Calculated properties

formula; system; theory; remark; core-level Pd 3d5/2 binding energy (from the Fermi level, calibrated to one measured line) [eV]; core-level Pd 3d5/2 binding-energy shift (relative to the substrate's own line) [eV]; initial-state part of the Pd 3d5/2 shift (relative to the substrate's own line) [eV]; final-state (screening) part of the Pd 3d5/2 shift (relative to the substrate's own line) [eV]
pristine Pd(111); "surface Pd atom (bonded to 9 Pd, and to Cl of the adsorbate; level with the adsorbate-free surface's top heavy atom; one of 6 alike) beside reacted Cl2 (split into 2 × Cl (on Pd)), surface concentration Γ = 0.95 nm⁻²"; r²SCAN ΔSCF on r²SCAN+rVV10 geometries; other products may be lower; 335.02; -0.07; -0.15; 0.08